Simulation summary

Ta4VW (Pmma) by HSE06 hybrid DFT => calculated band gap Eg 0.00 eV
GaB2N3 (P-6m2), at the lattice parameters of AlB2N3 by DFT-LDA => N(E) within ~0.4 eV of EF 0.180 states/eV per atom
Cs2Rb2Au2PAs (Pm) by DFT (PBEsol) => average electron effective mass 0.37 m0
C7H5N3S6 (P-1) by r2SCAN+D3(BJ) => E_f 0.20 eV atom⁻¹
Mn2GeBr6 (C2/m) by rVV10 => modulus of rigidity (Hill average) 10.33 GPa, Young's modulus E in the Hill approximation 26.90 GPa, largest local magnetic moment (spin contribution) 4.516 μ_B, ν (Hill average) 0.302
RhAg3Pd2 (P4/mmm) by DFT-LDA => N(E) within ~0.2 eV of EF 0.922 states/eV per atom, spin polarization ratio near the Fermi energy -23.82 %, largest local magnetic moment (spin contribution) 0.539 μ_B
Cs2TaI6 (P-3m1) by DFT-LDA => average volume per atom 37.3 A^3/atom
Sc2Ru6B (Fm-3m) by vdW-DF2 (remark: doubtful: it includes the strain energy of another functional's geometry) => E_f -0.26 eV atom⁻¹
LiMgBN2 (I-4m2) by AM05+U => compression modulus 82 GPa
ordered PbSnSe0.5Te1.5 (C2/m) by MACE-MPA-0 (machine-learned potential) (remark: without LO-TO splitting) => highest Γ-point phonon frequency 112 1/cm
C10H8Cl2AgI2N2 (P-1), (001)-plane biaxial strain: -3.6% by v2-sregTM => N(E) within ~0.4 eV of EF 0.110 states/eV per atom
CaSmCrO4 (Cmc21) by PBE+U (remark: 4f levels left out) => calculated band gap on the k-point mesh, which may exceed the true gap (0 if below 0.1 eV) 3.30 eV